Simulation summary

r2SCAN+SOC gives a P atom occupying a Se lattice site in ordered Mg₀.₅Hg₀.₅Se₀.₅Te₀.₅ [R3m, no. 160] (1 in every 7 substituted) (remark: doubtful: it includes the strain energy of another functional's geometry) a substitution energy of 1.91 eV.